Within HSE06-D3(BJ)//r²SCAN+rVV10, the etch step (*O)2SiF2 + HF(g) → (*O)SiF3 + *OH (HF breaking the Si-O back bond; once the site has reacted with 1 HF) on SiO2 (amorphous, free surface OH: 1.4 nm⁻²) (at the Si that starts bonded to F at 1.58, F at 1.58, O at 1.59 and O at 1.61 Å, whose 1.59 Å bond breaks, 1.45 nm² cell) (remark: r2SCAN+rVV10 missed its lab check on barriers; one patch of a glass that a learned potential made; one site of one small amorphous model; the surface is metastable, as it has a lower form) is found to have an energy barrier from the adsorbed reactants to the transition state of 1.05 eV, a relative TS energy (separated reactants = 0) of 0.61 eV and an overall activation energy (maximum energy increase from any state to any subsequent state) of 1.05 eV.